Within CCSD(T)//ωB97X-D3(BJ), the gas-phase dissociative ionization e⁻ + Si(OMe)4 → Si(OMe)3 + OCH3⁺ (rearranged) + 2 e⁻ (remark: not checked against measurements) is found to have a thermochemical reaction threshold ΔE(0 K) of 12.57 eV.